Calculated properties

- Ba2HoReO6 in Fm-3m: r²SCAN quadrupole coupling size (O) 1.38 MHz, highest NQR line (O) 0.412 MHz
- MgAg6Zn in P4/mmm: r²SCAN quadrupole coupling size (Zn) 0.371 MHz, highest NQR line (Zn) 0.111 MHz
- CaN2I2 in C2/m: r2SCAN+rVV10 quadrupole coupling size (N) 5.69 MHz, highest NQR line (N) 4.27 MHz, field gradient Vzz (I) -1.80 ×10²¹ V/m², field gradient's asymmetry (I) 0.05, quadrupole coupling size (I) 29.9 MHz, highest NQR line (I) 8.97 MHz
- ScMgInGa in Pmmm: r²SCAN quadrupole coupling size (Mg) 3.10 MHz, highest NQR line (Mg) 0.880 MHz, field gradient Vzz (In) -11.4 ×10²¹ V/m², field gradient's asymmetry (In) 0.87, quadrupole coupling size (In) 213 MHz, highest NQR line (In) 33.3 MHz
- ScZr2 in Cmcm: r²SCAN quadrupole coupling size (Zr) 21.5 MHz, highest NQR line (Zr) 6.33 MHz
- KTcCl3 in C2/c: r2SCAN+rVV10 quadrupole coupling size (Tc) 119 MHz, highest NQR line (Tc) 19.8 MHz
- Rb2LiVTe4 in Fddd: r2SCAN+rVV10 quadrupole coupling size (Li) 0.044 MHz, highest NQR line (Li) 0.022 MHz, field gradient Vzz (V) -0.61 ×10²¹ V/m², field gradient's asymmetry (V) 0.30, quadrupole coupling size (V) 0.773 MHz, highest NQR line (V) 0.164 MHz
- Ca2CuZn in R3m: r2SCAN+rVV10 quadrupole coupling size (Zn) 17.2 MHz, highest NQR line (Zn) 5.16 MHz
- HfNbV in Imma: r²SCAN quadrupole coupling size (Nb) 72.6 MHz, highest NQR line (Nb) 11.2 MHz, field gradient Vzz (V) -2.88 ×10²¹ V/m², field gradient's asymmetry (V) 0.17, quadrupole coupling size (V) 3.62 MHz, highest NQR line (V) 0.774 MHz
- Mg2MnAl3 in Cmcm: r²SCAN quadrupole coupling size (Mn) 23.3 MHz, highest NQR line (Mn) 6.96 MHz
- Y4AlSe2S in P2/m: r²SCAN quadrupole coupling size (S) 2.62 MHz, highest NQR line (S) 1.41 MHz
- (C6H8N2)(C6Br2F4) in P-1: r2SCAN+rVV10 quadrupole coupling size (Br) 645 MHz, highest NQR line (Br) 323 MHz
- Li2ThI6 in P-31c: r2SCAN+rVV10 quadrupole coupling size (I) 96.3 MHz, highest NQR line (I) 28.6 MHz
- BiCr3(BO3)4 in R32: r2SCAN+U quadrupole coupling size (Cr) 3.28 MHz, highest NQR line (Cr) 1.79 MHz
- KCrV2O7 in P2/c: r2SCAN+U quadrupole coupling size (Cr) 9.21 MHz, highest NQR line (Cr) 5.20 MHz, field gradient Vzz (V) -4.26 ×10²¹ V/m², field gradient's asymmetry (V) 0.29, quadrupole coupling size (V) 5.35 MHz, highest NQR line (V) 1.14 MHz
- Y8CoIn3 in P63mc: r²SCAN quadrupole coupling size (In) 98.7 MHz, highest NQR line (In) 15.6 MHz